{"formula": "InGaZnO4 in the amorphous state", "case": "O atom (bonded to 1 In and 2 Ga; 3.32 Å from the defect) at an O vacancy holding two H (charge +2; as one H on metal and a hydroxyl; the missing O was bonded to 2 In and 1 Zn; nearest metals In at 2.0 Å, In at 2.3 Å, Zn at 2.7 Å, Ga at 3.4 Å and Ga at 3.6 Å)", "xc": "HSE06 on r²SCAN geometries", "remark": "such values missed their lab check; a learned potential made the glass; the structure isn't a minimum in HSE06", "¹⁷O quadrupolar coupling constant C_Q [MHz]": 6.03}